Y4BiTeSe2 in P2/m by r2SCAN+rVV10 → plasma frequency 3.46 eV, Fermi-surface rms average of v_F 5.73 ×10⁵ m/s, ρλ 24.7 ×10⁻¹⁶ Ω m², lowest free-carrier plasma energy 2.83 eV, maximum plasma frequency 3.79 eV, product of bulk resistivity and mean free path (ρ_0λ) along the optimal axis 20.9 ×10⁻¹⁶ Ω m²